Computed values

Q: What does HSE06//r2SCAN+rVV10 give for the reaction 1/2 H2(g) → H(surface) on initially clean bixbyite In$_2$O$_3$(111) with 20.3 adsorbed H atoms per nm² (1.78 nm² cell) (remark: not checked against measurements; a rebuilt layer, which a real surface needn't reach; electrons probably enter the slab's conduction band, so it's sensitive to the cell and method)?
A: The mean ΔE$_{rxn}$ from 13.5 nm⁻² up to this coverage is 0.24 eV.

Task: estimate the LAK on r2SCAN geometries result for an In atom (bonded to 5 O at 2.06 to 2.28 Å) in amorphous In-Ga-Zn oxide (In:Ga:Zn = 10:1:1) (defect-free, quenched sample 6) (remark: such values missed their lab check, which had only other elements; a learned potential made the glass).
Answer: QCC C_Q for In-115 176 MHz

Task: estimate the r2SCAN with semicore states result for an O atom (bonded to 4 In at 2.14 to 2.39 Å) in amorphous indium-zinc oxide (5:1 In:Zn) (defect-free, quenched sample 6) (remark: such values missed their lab check; a learned potential made the glass).
Answer: C_Q (e²qQ/h) of ¹⁷O 2.12 MHz

Q: What does optB88-vdW//rev-vdW-DF2 give for splitting of surface-bound Ir(C$_2$H$_4$)$_2$(acac) into Ir(C$_2$H$_4$)$_2$* and acac* at Ir(100) (acac: acetylacetonate) (remark: the same calculation in rev-vdW-DF2 missed its lab check; it probably has a faster way to split; DFT didn't follow the whole path)?
A: The E$_a$ from the adsorbed reactant is 0.28 eV and the apparent activation barrier, referenced to the gas-phase reactant is -3.19 eV.

Task: estimate the HSE result for Si at the As position next to an As monovacancy ($\mathrm{Si_{As}}$–$\mathrm{V_{As}}$) in zinc-blende GaAs (net spin 1 μB at charge +1 and 0 μB at charge 0) (remark: one charge is never the lowest (negative U); such energies were too low in their lab check).
Answer: vertical emission energy for recombination of a conduction band electron with the defect in charge state +1 0.59 eV and vertical photoionization energy for hole emission from charge state +1 0.76 eV

Task: estimate the r2SCAN+rVV10 result for the etch step *Zr + *OH + HBr(g) → *Zr-Br + H2O(g) (HBr turning OH into H2O; once the site has reacted with 1 HBr) on bare (001) surface of monoclinic ZrO$_2$ (1.07 nm² cell) (remark: not checked against measurements; the surface is metastable, as it has a lower form).
Answer: energy change on adsorption of the intact reactant (negative if bound) -0.51 eV

Task: estimate the rev-vdW-DF2//r2SCAN+rVV10 result for initially bare α-Al2O3(1-102), after replacing 0.8 O per nm² by S (1.22 nm² cell).
Answer: ΔV$_{vac}$ relative to the unmodified surface, referenced to the bulk-like potential in the slab interior 0.36 eV

Q: What does RPBE//rev-vdW-DF2 give for Ni–ligand bond scission in Ni(CH$_3$N(CH$_3$)CH$_2$C(CH$_3$)O)* forming Ni* and CH$_3$N(CH$_3$)CH$_2$C(CH$_3$)O* on NiAl(100) with Al termination (remark: an earlier saddle may be higher)?
A: The E$_a$ from the adsorbed reactant is 0.65 eV.

Q: What does LDA give for RP-phase Sr$_4$Sn$_3$O$_{10}$ (stress-free, space group P21/c, the ideal Ruddlesden-Popper cell's axes a ≤ b) (remark: the same calculation in r2SCAN+rVV10 missed its lab check; the Ruddlesden-Popper cell can't hold tilts that may lower it)?
A: The soft-mode wavenumber along a is 234 1/cm, the soft-mode wavenumber along b is 234 1/cm, the soft-mode frequency (E ∥ c) is 158 1/cm, the fractional soft-mode contribution to ε$_{ion}$ along a is 0.09, the soft-mode fraction of the ionic dielectric constant along b is 0.09 and the fraction of the c-axis ionic permittivity due to the soft mode is 0.21.

Q: What does RPBE//r2SCAN+rVV10 give for the etch step *NH2 + *NH → *N + NH3(g) (NH3 forming from NH2 and a neighbouring NH; once the site has reacted with 3 HBr) on adsorbate-free β-Si$_3$N$_4$(0001) (1.50 nm² cell) (remark: not checked against measurements; the initial surface may have a lower form; the surface is metastable, as it has a lower form)?
A: The reaction barrier is 1.09 eV, the E(TS) − E(adsorbed products) is 1.35 eV and the overall activation energy (maximum energy rise from any state to any later state, desorption included) is 1.09 eV.

Task: estimate the r2SCAN+rVV10 result for a free-standing (111) film of 6 cation layers cut from polar orthorhombic (Pca21) ZrO2 (polar axis c, with 1 × (OH⁻ added on the positive face and H⁺ added on the negative face), doped with 1 Si for Zr per 46 Å² cell, dopants in the outermost cation layer at the polarization's negative face) (remark: not checked against measurements; includes a lasting rearrangement of the host; sensitive to the arrangement of H).
Answer: doping-induced change in the vacuum level difference (positive polar surface minus negative polar surface) -0.79 eV

Q: What does r2SCAN+rVV10 give for the etch step I2(g) → I (on the site's neighbour I) + I (on the site's neighbour Si), with the surface's Si-Si (the named bond) parted (the first reaction of I2 near the Si-Si chain bond of (*Si)(*SiH)SiI2; once the site has reacted with 1 HI) on Si(110), with one H on each top Si atom (1.25 nm² cell) (remark: its k-points omit Γ, so the gap may be too wide)?
A: The HOMO level of the slab before the etch step (E$_{vac}$ = 0) is -5.56 eV and the vacuum-referenced lowest unoccupied eigenvalue of the slab prior to the step is -3.80 eV.

Q: What does r2SCAN+rVV10 give for zinc blende GaN with Be on 8.33% of the cation sites and Zr on 8.33% of the cation sites (stress-free, one quasi-random Ga40Be4Zr4N48 cell)?
A: The effective coordination number (ECN) of N is 3.9 and the average bond length l$_{av}$ of N is 1.942 Å.

Task: estimate the r²SCAN result for an O atom (bonded to 3 In and 1 Ga; 2.95 Å from the defect) at an O vacancy with one H 3.4 Å away (charge -1; as H on metal; the missing O was bonded to 2 Ga and 2 Zn; the metals nearest to the vacant site are Zn at 1.3 Å, Zn at 1.6 Å, Ga at 2.3 Å, In at 2.8 Å and Ga at 3.2 Å) in amorphous InGaZnO$_4$ quenched at 3 K/ps (remark: not checked against measurements; a learned potential made the glass; it may ionize in a larger cell; metals trap two of the electrons, and in HSE06 such forms are almost never as stable as charge +1; without the cell's charged background, about 0.2 eV higher per unit of positive charge; with the core hole its sign may differ).
Answer: initial-state chemical shift of the O 1s binding energy from its mean in the defect-free film 0.46 eV and change in the atom's initial-state O 1s binding energy on introducing the defect 0.03 eV

Task: estimate the PBEsol (partly with r2SCAN force constants) + T-matrix result for In at the C position ($\mathrm{In_{C}}$) in 4H-SiC (space group P6$_3$mc) (4H polytype, hexagonal (h) C site, charge +1, 2 unpaired electrons) (remark: not checked against measurements; the defect's scattering is probably a little low; a charged defect's resonance can depend on the cell's size; leaves out scattering by the defect's spin or reorientation; from a small supercell, whose images affect the defect strongly; sensitive to a small gap between the defect's levels).
Answer: frequency of the lowest phonon-scattering resonance, sharp or broad, determined from scattering phase shifts 2.8 THz

Q: What does r2SCAN+rVV10 give for initially bare rutile SnO2(110), after adsorbing 4.7 HBr per nm² (1.29 nm² cell) (remark: from a provisional projection; sensitive to the slab's thickness)?
A: The initial mean ICOHP of intact Sn–O backbonds, surface Sn later bonded to 1 added Br is -5.00 eV and the mean ICOHP per intact Sn–O back bond in the modified surface, surface Sn carrying 1 added Br is -4.51 eV.

Task: estimate the GGA-PBEsol result for the band of the symmetric C-H stretch of CH3 bonded to In (2 modes per cell) at the reacting site after the step Hf-O-H* + InMe3 → Hf-O-InMe2* + CH4 (earlier: HfCl4 binds at O-H and loses Cl as HCl, then H2O replaces the grafted group's Cl with OH, releasing HCl (three times)) on α-cristobalite SiO2(101) with 4.9 single silanols per nm² (1.6 nm² cell) (remark: the product may have lower forms).
Answer: mean bond distance of the stretching bonds 1.101 Å

Q: What does r2SCAN with semicore states give for an In atom (bonded to 5 O at 2.11 to 2.19 Å) in amorphous indium-zinc oxide (2:1 In:Zn) (defect-free, quenched sample 8) (remark: such values missed their lab check, which had only other elements; a learned potential made the glass; the sign means little, as η is near 1)?
A: The QCC C_Q for In-115 is 77 MHz.

Q: What does r2SCAN+rVV10 give for layered hexagonal (held flat) ZnS with Cd on 16.7% of the cation sites (stress-free, one quasi-random Zn40Cd8S48 cell)?
A: The V/N$_{cation}$ is 40.47 Å^3 and the c/a axial ratio is 1.453.

Q: What does r2SCAN on r2SCAN+rVV10 geometries give for a C atom (bonded to 2 H and 2 C; one of 2 alike) of intact adsorbed BuPO3H2 on bare Ru(0001) surface (coverage 0.63 per nm²)?
A: The Bader atomic charge q(C) in the electronic ground state is 0.06 e, the Q$_{Bader}$ of C (final state, incl. core-hole charge) is -1.06 e, the Bader electron gain ΔN of the adsorbate in response to core ionization (overestimates the transferred charge) is 0.32 and the range (max − min) of C 1s shifts over like atoms in the initial-state approximation is 0.34 eV.

Task: estimate the DD-r2SCAN result for N at the O position next to a H interstitial defect ($\mathrm{N_{O}}$–$\mathrm{H_{i}}$) in zircon-type HfSiO$_4$ (in its lowest form at each charge) (remark: not checked against measurements).
Answer: V$_{rel}$ (q = 0) 3.1 Å^3, formation energy sensitivity to equibiaxial tensile strain in the (001) plane for the defect with charge 0, ∂E$_{form}$/∂ε -69 meV/%, dE_f/dε for uniaxial stress ∥ [100] (ε > 0 in tension, q = 0, min. over orientations) -53 meV/% and strain derivative of the defect formation energy for uniaxial stress along [100] (tensile strain positive), charge state 0, maximum over defect orientations -12 meV/%

Q: What does HSE06 on r2SCAN geometries give for a Ga atom (bonded to 4 O; 3.61 Å from the defect) at an O vacancy (charge +2; the missing O was bonded to 4 Zn; nearest metals Zn at 1.6 Å, Zn at 1.9 Å, Zn at 2.2 Å, Zn at 2.5 Å and Zn at 3.1 Å) in amorphous gallium-zinc oxide (1:5 Ga:Zn) (remark: such values missed their lab check; a learned potential made the glass; includes a lasting rearrangement of the glass)?
A: The C_Q(⁷¹Ga) is 13.9 MHz.

Q: What does r2SCAN+rVV10//rev-vdW-DF2 give for the reaction Ti(CH3)(Cp)* → Ti(Cp)* + CH3* on Si/Ti-terminated C54-TiSi2(131) (axes a < b < c) (remark: the same calculation in rev-vdW-DF2 missed its lab check)?
A: The E$_a$ from the adsorbed reactant is 1.16 eV.

Q: What does r²SCAN give for Ni on a lattice site ($\mathrm{Ni_{Ge}}$) in diamond-cubic Ge (neutral) (remark: rough, as its electronic state depends on the k-points)?
A: The on-site force constant of Ni along the softest direction is 9.5 eV/Å², the intermediate principal value of the onsite force-constant tensor Φ$_{ii}$ of the nickel atom is 9.5 eV/Å² and the largest eigenvalue of the on-site force-constant matrix of Ni is 14.1 eV/Å².